Computed values

crystal; space group; functional; dimensionless e-ph coupling constant
Co7NiSi16; Fm-3m; linear response in r2SCAN; 0.33